According to optB86b-vdW, a Si$_\text{In}$ center (8-fold site) in Ca$_3$In$_3$Zn$_8$ in C2/m (1 in 6) (remark: doubtful: it includes the strain energy of another functional's geometry) has a substitution energy of 0.35 eV.
At the r2SCAN+D3(BJ) level, As substituting for S (site 3 of 4) in Ca2GeS4 in P21 (1 in 16) shows a substitution energy of 2.53 eV.
At the GGA-PBEsol level, an Ir$_\text{In}$ center in CrVO4-type InO$_4$V (1 in 6) shows a substitution energy of 2.79 eV.
At the HSE06 level, a C$_\text{P}$ center in enargite-type Cu$_3$PSe$_4$ (1 in 4) (remark: doubtful: it includes the strain energy of another functional's geometry) shows a substitution energy of 3.23 eV.
According to BEEF-vdW, Pt substituting for Ir (site 2 of 2) in Zr2CrIr2CuAl2 in P-4m2 (1 in 8) (remark: doubtful: it includes the strain energy of another functional's geometry) has a substitution energy of -0.09 eV.
At the r2SCAN+rVV10 level, an Ir$_\text{Co}$ center in CoNb$_3$ in Pm$\bar{3}$n (1 in 8) shows a substitution energy of -1.83 eV.
According to MACE-MPA-0 (machine-learned potential), Sr substituting for La (14-fold site) in La5AgPb3 in P63/mcm (1 in 20) has a substitution energy of 0.16 eV.
At the optB88-vdW level, a Lu$_\text{La}$ center in La$_2$O$_7$Sn$_2$ pyrochlore (1 in 8) (remark: doubtful: it includes the strain energy of another functional's geometry) shows a substitution energy of 0.35 eV.
At the GGA-PBEsol level, Ag substituting for Pt in Y2Pt in Pnma (1 in 8) shows a substitution energy of 2.11 eV.
At the SevenNet-0 (machine-learned potential) level, a F$_\text{O}$ center (site 1 of 2) in Na$_5$O$_6$Pu in C2/m (1 in 18) shows a substitution energy of -1.86 eV.
According to GGA-PBEsol, Zn substituting for Ge in La3Al4Ge2 in C2/m (1 in 6) has a substitution energy of 1.01 eV.
At the r2SCAN+SOC level, an Au$_\text{Hg}$ center (next to 4 Te) in ordered HgSe$_{0.2}$Te$_{0.8}$ in I$\bar{4}$ (1 in 15) (remark: doubtful: it includes the strain energy of another functional's geometry) shows a substitution energy of 0.69 eV.